Simulation summary

Within HSE06 on r²SCAN geometries, an O atom (bonded to 3 In and 1 Ga; 3.24 Å from the defect) at an O vacancy (charge 0; the missing O was bonded to 2 In and 1 Ga; nearest metals Ga at 1.6 Å, In at 2.0 Å, In at 2.6 Å, In at 3.1 Å and In at 3.4 Å) in amorphous In-Ga oxide (In:Ga = 2:1) (remark: such values missed their lab check; a learned potential made the glass) is found to have a quadrupole coupling C_Q of ¹⁷O of 1.97 MHz.
Within HSE06 on r²SCAN geometries, an O atom (bonded to 1 Ga and 3 Zn; 3.18 Å from the defect) at an O vacancy (charge 0; the missing O was bonded to 2 In and 2 Zn; nearest metals Zn at 1.6 Å, Zn at 1.7 Å, In at 2.0 Å, In at 2.3 Å and Ga at 3.3 Å) in amorphous phase of In-Ga-Zn-O with 5:1:3 cation stoichiometry (remark: such values missed their lab check; a learned potential made the glass; the structure isn't a minimum in HSE06) is found to have a quadrupole coupling C_Q of ¹⁷O of 3.05 MHz.
An O atom (bonded to 1 In and 3 Zn; 2.88 Å from the defect) at interstitial H (charge +1; as a hydroxyl; nearest metals Zn at 2.3 Å, Zn at 2.5 Å, In at 2.7 Å, In at 2.7 Å and In at 2.7 Å) in amorphous oxide of In and Zn in the atomic ratio 1:2 was studied in HSE06 on r²SCAN geometries (remark: such values missed their lab check; a learned potential made the glass), where its quadrupole coupling C_Q of ¹⁷O equals 2.54 MHz.
An O atom (bonded to 4 Zn; 2.95 Å from the defect) at an O vacancy holding one H (charge +1; as H on metal; the missing O was bonded to 2 In and 2 Zn; nearest metals Zn at 1.9 Å, In at 2.2 Å, In at 2.4 Å, Zn at 2.7 Å and Zn at 3.6 Å) in amorphous oxide of In and Zn in the atomic ratio 1:5 was studied in HSE06 on r²SCAN geometries (remark: such values missed their lab check; a learned potential made the glass), where its quadrupole coupling C_Q of ¹⁷O equals -1.87 MHz.
An O atom (bonded to 1 In, 2 Ga and 1 Zn; to 1 In, 1 Ga and 1 Zn without the defect; 2.65 Å from the defect) at interstitial H (charge -1; as H on metal; nearest metals Zn at 1.7 Å, Zn at 1.7 Å, Ga at 2.6 Å, Ga at 3.0 Å and Zn at 3.6 Å) in amorphous In-Ga-Zn oxide (In:Ga:Zn = 1:3:2) was studied in DFT (r2SCAN) (remark: such values missed their lab check; a learned potential made the glass; usually not the lowest form at this charge), where its quadrupole coupling C_Q of ¹⁷O equals 2.42 MHz and its field-gradient asymmetry η equals 0.68.
Within DFT (r2SCAN), an O atom (bonded to 1 In, 1 Ga and 1 Zn; 3.89 Å from the defect) at an O vacancy (charge +2; the missing O was bonded to 1 In and 2 Ga; nearest metals Ga at 2.1 Å, In at 2.1 Å, Ga at 2.6 Å, Ga at 3.0 Å and In at 3.5 Å) in amorphous phase of In-Ga-Zn-O with 1:4:1 cation stoichiometry (remark: such values missed their lab check; a learned potential made the glass) is found to have a quadrupole coupling C_Q of ¹⁷O of 4.91 MHz and a field-gradient asymmetry η of 0.72.
Within HSE06 on r²SCAN geometries, an O atom (bonded to 3 Ga; 1.70 Å from the defect) at interstitial H (charge +1; as a hydroxyl; nearest metals Ga at 2.4 Å, Ga at 2.4 Å, Ga at 2.5 Å, Ga at 2.5 Å and Ga at 2.6 Å) in amorphous Ga2O3 (remark: such values missed their lab check; a learned potential made the glass) is found to have a quadrupole coupling C_Q of ¹⁷O of 4.85 MHz.
An O atom (bonded to 4 In; 3.73 Å from the defect) at interstitial H (charge -1; as a hydroxyl; nearest metals Zn at 2.6 Å, Zn at 2.6 Å, In at 2.7 Å, In at 2.7 Å and Zn at 3.0 Å) in amorphous oxide of In and Zn in the atomic ratio 1:1 was studied in LAK on r²SCAN geometries (remark: such values missed their lab check; a learned potential made the glass; it may ionize in a larger cell; metals trap two of the electrons, and in HSE06 such forms are almost never as stable as charge +1; includes a lasting rearrangement of the glass), where its quadrupole coupling C_Q of ¹⁷O equals 0.98 MHz.
Within LAK on r²SCAN geometries, an O atom (bonded to 3 Ga at 1.84 to 1.89 Å) in amorphous oxide of Ga and Zn in the atomic ratio 5:1 (defect-free, melt-quenched sample 4) (remark: such values missed their lab check; a learned potential made the glass) is found to have a quadrupole coupling C_Q of ¹⁷O of 5.22 MHz.
An O atom (neighbours Ga at 1.82 Å (which has 4 O), Ga at 1.89 Å (4 O), In at 2.08 Å (5 O); 3.35 Å from the defect) at an O vacancy holding one H (charge +1; as H on metal; the missing O was bonded to 1 In and 2 Ga; nearest metals Ga at 1.7 Å, Ga at 2.1 Å, In at 2.5 Å, Ga at 3.0 Å and Zn at 3.6 Å) in amorphous phase of In-Ga-Zn-O with 3:2:1 cation stoichiometry was studied in HSE06 on r²SCAN geometries (remark: such values missed their lab check; a learned potential made the glass), where its quadrupole coupling C_Q of ¹⁷O equals 5.49 MHz and its field-gradient asymmetry η equals 0.06.
An O atom (bonded to 2 Ga and 1 Zn at 1.83 to 2.00 Å) (the higher in coupling of 2 such) in amorphous oxide of Ga and Zn in the atomic ratio 1:2 (defect-free, melt-quenched sample 4) was studied in LAK on r²SCAN geometries (remark: such values missed their lab check; a learned potential made the glass), where its quadrupole coupling C_Q of ¹⁷O equals 4.99 MHz.
An O atom (bonded to 4 In at 2.12 to 2.31 Å) in amorphous phase of In-Ga-Zn-O with 10:1:1 cation stoichiometry (defect-free, melt-quenched sample 5) was studied in r²SCAN with semicore states (remark: such values missed their lab check; a learned potential made the glass), where its quadrupole coupling C_Q of ¹⁷O equals 2.38 MHz.
An O atom (bonded to 3 In and 1 Ga; 2.58 Å from the defect) at an O vacancy with one H 3.6 Å away (charge -1; as H on metal; the missing O was bonded to 3 In; the metals nearest to the vacant site are Ga at 1.7 Å, In at 1.7 Å, In at 2.3 Å, In at 3.1 Å and In at 3.1 Å) in amorphous In-Ga-Zn oxide (In:Ga:Zn = 3:1:1) was studied in HSE06 on r²SCAN geometries (remark: such values missed their lab check; a learned potential made the glass; it may ionize in a larger cell; metals trap two of the electrons, and in HSE06 such forms are almost never as stable as charge +1), where its quadrupole coupling C_Q of ¹⁷O equals 3.98 MHz.
An O atom (bonded to 4 In; 2.46 Å from the defect) at an O vacancy holding two H (charge +2; as one H on metal and a hydroxyl; the missing O was bonded to 4 In; nearest metals In at 2.1 Å, In at 2.1 Å, In at 2.4 Å, In at 2.6 Å and In at 3.5 Å) in non-crystalline In2O3 was studied in DFT (r2SCAN) (remark: such values missed their lab check; a learned potential made the glass), where its quadrupole coupling C_Q of ¹⁷O equals -1.83 MHz and its field-gradient asymmetry η equals 0.88.
Within HSE06 on r²SCAN geometries, an O atom (bonded to 2 Ga and 1 Zn; 2.93 Å from the defect) at an O vacancy holding two H (charge +2; as one H on metal and a hydroxyl; the missing O was bonded to 2 Ga and 1 Zn; nearest metals Ga at 1.9 Å, Ga at 1.9 Å, Ga at 3.5 Å, Zn at 3.8 Å and Ga at 3.8 Å) in amorphous oxide of Ga and Zn in the atomic ratio 1:1 (remark: such values missed their lab check; a learned potential made the glass; includes a lasting rearrangement of the glass) is found to have a quadrupole coupling C_Q of ¹⁷O of 5.83 MHz.
An O atom (bonded to 1 In and 3 Zn; 3.45 Å from the defect) at an O vacancy holding one H (charge -1; as H on metal; the missing O was bonded to 1 In and 2 Zn; nearest metals Zn at 1.6 Å, Zn at 1.8 Å, In at 1.8 Å, Zn at 2.8 Å and In at 2.9 Å) in amorphous phase of In-Ga-Zn-O with 1:1:4 cation stoichiometry was studied in LAK on r²SCAN geometries (remark: such values missed their lab check; a learned potential made the glass; metals trap two of the electrons, and in HSE06 such forms are almost never as stable as charge +1; the sign means little, as η is near 1), where its quadrupole coupling C_Q of ¹⁷O equals -2.36 MHz.